First-principles data

Within r2SCAN+U, BiFeO4 (I41/a) is found to have a magnetic moment of 0.00 μB per atom. VPd4Pt4 (I4/mmm) was studied in r2SCAN meta-GGA, where its magnetic moment equals 0.00 μB per atom. Within r2SCAN meta-GGA, tetragonal Fe₂CoPdN (No. 123) is found to have a magnetic moment of 1.56 μB per atom. monoclinic BaCeBS₄ (No. 11) was studied in r2SCAN meta-GGA, where its magnetic moment equals 0.00 μB per atom. Within r2SCAN meta-GGA, monoclinic FeRh₂ (No. 8) is found to have a magnetic moment of 0.00 μB per atom. Within r2SCAN+rVV10, rhombohedral CsNa₂GdBr₆ (No. 146) is found to have a magnetic moment of 0.70 μB per atom. Within r2SCAN meta-GGA, monoclinic CsRuF₅ (No. 15) is found to have a magnetic moment of 0.00 μB per atom. MnNi2Pd8 (C2/m) was studied in r2SCAN meta-GGA, where its magnetic moment equals 0.79 μB per atom. Within r2SCAN+rVV10, rhombohedral Na₃YbCl₆ (No. 146) is found to have a magnetic moment of 0.00 μB per atom. Cs3NaSc2Cl9 (P-3m1) was studied in r2SCAN+rVV10, where its magnetic moment equals 0.07 μB per atom. Within r2SCAN+U, triclinic K₂NiPd₃F₁₂ (No. 1) is found to have a magnetic moment of 0.00 μB per atom. Within r2SCAN+U, Co3Pa(BO3)4 (C2) is found to have a magnetic moment of 0.00 μB per atom. Within r2SCAN meta-GGA, orthorhombic CoNi₁₄Pd (No. 38) is found to have a magnetic moment of 0.79 μB per atom. Within r2SCAN meta-GGA, rhombohedral CeAg₃F₈ (No. 166) is found to have a magnetic moment of 0.08 μB per atom. Ni3Sb (Pm-3m) was studied in r2SCAN meta-GGA, where its magnetic moment equals 0.10 μB per atom. MnIn2PuO8 (Cmmm) was studied in r2SCAN meta-GGA, where its magnetic moment equals 0.42 μB per atom. Within r2SCAN meta-GGA, orthorhombic Sc₂Co₄Ga₃ (No. 64) is found to have a magnetic moment of 0.00 μB per atom. Fe3Si (P4/mmm) was studied in r2SCAN meta-GGA, where its magnetic moment equals 1.78 μB per atom. Measurements on Fe3Si (D0_3, Fm-3m) find a saturation moment per atom of 1.27 μB (6.5 K, bulk, prepared at 800 C). Within r2SCAN meta-GGA, tetragonal Co₂Pd₉Cu (No. 123) is found to have a magnetic moment of 0.58 μB per atom. monoclinic Ag₃ReI₂Cl₆ (No. 12) was studied in r2SCAN+rVV10, where its magnetic moment equals 0.17 μB per atom. Within r2SCAN meta-GGA, NiAs-type manganese(II) selenide is found to have a magnetic moment of 0.00 μB per atom. Within r2SCAN+U, triclinic KNaFeSi₄O₁₀ (No. 2) is found to have a magnetic moment of 0.24 μB per atom. tetragonal TiNbMnCo (No. 99) was studied in r2SCAN meta-GGA, where its magnetic moment equals 0.26 μB per atom. tetragonal Zr₂FeH₅ (No. 130) was studied in r2SCAN meta-GGA, where its magnetic moment equals 0.00 μB per atom. orthorhombic VMnNiPt (No. 47) was studied in r2SCAN meta-GGA, where its magnetic moment equals 0.46 μB per atom. Within r2SCAN+rVV10, trigonal V₃Te₄Se₂ (No. 156) is found to have a magnetic moment of 0.00 μB per atom. Within r2SCAN meta-GGA, tetragonal V₅Mn₄Pd (No. 123) is found to have a magnetic moment of 0.11 μB per atom. Within r2SCAN meta-GGA, Cs2Na(CO3)2 (R-3m) is found to have a magnetic moment of 0.09 μB per atom. TiCrGaC (P-6m2) was studied in r2SCAN meta-GGA, where its magnetic moment equals 0.43 μB per atom. Within r2SCAN+rVV10, rhombohedral K₃Y₃NpSe₈ (No. 166) is found to have a magnetic moment of 0.00 μB per atom. Within r2SCAN meta-GGA, YFe2Al3 (Cmcm) is found to have a magnetic moment of 0.62 μB per atom. tetragonal NbCo₃Ga₂ (No. 123) was studied in r2SCAN meta-GGA, where its magnetic moment equals 0.00 μB per atom.